DFT results

We ran r2SCAN on the H interstitial in GdRu2SiC (Cmcm) and found that its H binding energy (one added atom) is -0.23 eV, its ΔV_rel(H_i) is 2.3 Å^3 and its change in total magnetization of the cell upon insertion of one H atom is 0.00 μ_B.